Within DFT (r2SCAN), cubic aluminum [Fm3̄m, No. 225] (under a constant hydrostatic pressure of 4 GPa, in tension along [111], other stresses relaxed, stress and strain counted from the hydrostatic state) (remark: past the first instability in r2SCAN) is found to have a length of the most stretched Al–Al bond at 17.5% tensile strain of 3.094 Å, a length of the most stretched Al–Al bond at 20% tensile strain of 3.141 Å, a length of the most stretched Al–Al bond at 22.5% tensile strain of 3.189 Å, a length of the most stretched Al–Al bond at 25% tensile strain of 3.237 Å, a length of the most stretched Al–Al bond at 27.5% tensile strain of 3.286 Å and a length of the most stretched Al–Al bond at 30% tensile strain of 3.335 Å.